DFT results

When Zn5CdSe6 (P31m, No. 157) is calculated with WC, the alloy formation enthalpy from the P63mc parent compounds CdSe and ZnSe is 2.974 meV/atom.

We ran Stillinger-Weber (force field) on Zn2CdSe3 (Cmc2_1, No. 36) and found that its alloy formation enthalpy from the P63mc parent compounds CdSe and ZnSe is 7.058 meV/atom.

We ran WC on ZnCd5Se6 (P31m, No. 157) and found that its alloy formation enthalpy from the P63mc parent compounds CdSe and ZnSe is 2.799 meV/atom.